First-principles data

WSi2 (space group I4/mmm), interstitial germanium diffusion
functional: r2SCAN meta-GGA
magnetic moment of Ge in the lowest-energy state: 0 Bohr magnetons
relaxation volume in the lowest-energy state: 21.4 Å3
closest Ge-W contact in the lowest-energy structure: 2.63 angstrom
closest Ge-Si contact in the lowest-energy structure: 2.63 angstrom